Simulation summary

At the mBEEF level, Zn replacing Ag (Zn_{Ag}) in Ru6CoAg [#123] (on 1 of 4 sublattice sites) shows a N(E) within ~0.4 eV of EF of 1.184 states/eV per atom.
At the DFT-HSE06 level, a neutral F vacancy in AgVF6 [R-3] (32-atom cell) (remark: doubtful) shows a computed max. energy gap near EF of 1.704 eV.
According to DFT-PBEsol, Co replacing Ni (Co_{Ni}) in FeNiAs [#189] (on 1 of 9 sublattice sites) (remark: not the ground state) has a length of lattice vector a of 5.941 Å, a unit cell dimension c of 3.502 Å, an average of the 4 shortest interatomic distances from the doping site of 2.257 Å and a lattice volume change on a per-atom basis of 0.099 %.
At the MS-B86bl level, a neutral vacancy on the Al sublattice (V_{Al}) (3-fold site) in PtAl3 [#63] (Al-rich case, periodic cell with 32 atoms) (remark: doubtful: it includes the strain energy of another functional's geometry) shows a formation enthalpy of 1.61 eV.
When bulk YIrSi (Pnma) is measured, the band gap is 0 eV (a metal, no gap). According to DFT-r2SCAN, YIrSi (010) [#62] (d_slab = 8.4 Å) has a computed bandgap energy of 0.00 eV.
At the DFT-r2SCAN level, InAlTe3 (010) [#14] (d_slab = 12.2 Å) shows an ionisation energy of 5.78 eV.
According to DFT-r2SCAN, MnRh6CdIn4 [#65] has a volume per atom of 16.1 Å3/atom.
At the rev-vdW-DF2 level, CrSb3S8 [#166] shows a net spin moment of 0.12 μB/atom.
According to PBEsol+DMFT, a neutral vacancy on the Ni sublattice (V_{Ni}) in NiGeP3 [#9] (supercell of 30 atoms) has a largest local d moment surviving at long times in the paramagnet of 0.069 Bohr magnetons and a largest instantaneous d-shell moment m_inst of 1.020 Bohr magnetons.
At the MACE-MPA-0 (machine-learned potential) level, La2PtAl [R3m] shows a stiffness matrix element C44 of 23.60 GPa, a Poisson's ratio (Hill) of 0.307, a vL (polycrystal) of 3.132 km/s, a S-wave velocity of the polycrystalline material of 1.652 km/s and a θD from the mean sound velocity of 187.2 K.
According to PET-OMat-S (machine-learned potential), a neutral H interstitial in SnGe13 [R3m] (42-atom cell, Sn-rich) has a formation enthalpy of 1.10 eV.
At the DFT-HSE06 level, Br substituting for I in Rb2MgCl2I2 [I4/mmm] (1 in 10) shows a computed max. energy gap near EF of 4.676 eV and a computed HOMO-LUMO gap of 4.676 eV.
According to PET-MAD-S 1.6 (machine-learned potential), ordered Zr0.5Ti0.5N (10-10) [#164] (d_slab = 9.0 Å) has a surface energy of 2.69 J m⁻².
At the LAK level, Mg3WO6 (010) [#14] (d_slab = 10.6 Å) (remark: doubtful: it includes the strain energy of another functional's geometry) shows a surface energy of 1.27 J m⁻².
According to DFT-PBEsol, Ru replacing Co (Ru_{Co}) (next to 4 Al, 4 Co and 4 Ta) in TaNbCo3Al3 [#99] (on 1 of 12 sublattice sites) has a N(E) within ~0.4 eV of EF of 0.788 states/eV per atom, a spin polarisation near the Fermi level of 1.93 %, a net magnetic moment of the simulation cell (spin only) of 2.295 Bohr magnetons and a maximum site-projected spin moment of 0.258 Bohr magnetons.
At the DFT-r2SCAN level, Ti substituting for Hf in HfSe [I41md] (1 in 18) shows a substitution energy of 0.09 eV.
According to RS-DDH, Rb substituting for Ba in scheelite-type BaWO4 [I41/a] (1 in 4) (remark: doubtful: the k-mesh, or the interpolation on it, may be too coarse) has a computed max. energy gap near EF of 5.893 eV and a computed HOMO-LUMO gap of 1.103 eV.
At the r²SCAN+SOC level, S replacing Se (S_{Se}) in shandite-type Ni3In2Se2 (on 1 of 8 sublattice sites) shows a substitution energy of -0.47 eV.
At the DFT-HSE06 level, Cs2NiCl5 (100) [#107] (d_slab = 14.4 Å) shows an average nearest-neighbour interatomic distance of 2.562 Å, a z_max − z_min of the slab's atomic positions of 14.00 Å and a minimum interatomic distance of 2.197 Å.
At the PET-OMat-S (machine-learned potential) level, Sc4Co5RhSn4 [Pm] shows a S-wave velocity of the polycrystalline material of 2.885 km/s and a θD from the mean sound velocity of 372.5 K.
At the MACE-MPA-0 (machine-learned potential) level, Nb replacing Ta (Nb_{Ta}) (site 1 of 2) in TiTa2WN4 [#156] (on 1 of 8 sublattice sites) shows a substitution energy of -0.08 eV.
At the DFT-PBEsol level, Sr2CuF6 [Cmce] shows a maximum site-projected spin moment of 0.707 Bohr magnetons.
At the HSE12s level, ZrRh6Ge4 [#187] shows a N(E) within ~0.4 eV of EF of 0.327 states/eV per atom.
According to DFT-r2SCAN, a neutral vacancy on the S sublattice (V_{S}) (site 1 of 2) in Zr6B2CS3 [#2] (36-site supercell, all Δμ = 0 relative to the elemental phases) has a formation enthalpy of 3.94 eV.
According to v2-sregTM, a neutral P-on-B antisite defect (P_{B}) (site 5 of 6) in B6N3P2As [#156] (supercell of 48 atoms) has a N(E) within ~0.4 eV of EF of 0.102 states/eV per atom.
At the rVV10 level, a neutral Pt-on-S antisite defect (Pt_{S}) (site 6 of 6) in HfNbPtS6 [#156] (36-site supercell, all Δμ = 0 relative to the elemental phases) shows a formation enthalpy of 2.11 eV.
According to DFT-r2SCAN, Si substituting for Ga (4-fold site) in SrFeGa4 [Pmma] (1 in 16) (remark: doubtful: a label or description may not fit the structure that was computed) has an average of the 2 shortest interatomic distances from the doping site of 2.172 Å.
At the DFT-HSE06 level, TaRh (101) [#123] (d_slab = 9.1 Å) (remark: doubtful: the cells may differ in a second way, such as a distortion that only some of them made, so their differences needn't come from the stated change) shows a N(E) within ~0.2 eV of EF of 0.617 states/eV per atom.
At the sX-LDA level, Sr2CeO4 [#55] shows a computed bandgap energy of 4.63 eV.
At the DFT-HSE06 level, Ag4Cu (001) [#15] (d_slab = 9.2 Å) shows a computed bandgap energy of 0.00 eV.
According to DFT-PBEsol, Nb2Pd (101) [#140] (d_slab = 4.0 Å) has a surface energy of 2.23 J m⁻².
According to DFT-PBEsol, BaMnNiP2 [#119] has a N(E) within ~0.4 eV of EF of 0.610 states/eV per atom, a modulus of rigidity (Hill average) of 61.99 GPa, a Hill Young's modulus EH of 153.0 GPa, a stiffness matrix element C11 of 199.9 GPa, a stiffness matrix element C12 of 57.58 GPa and a stiffness matrix element C13 of 59.14 GPa.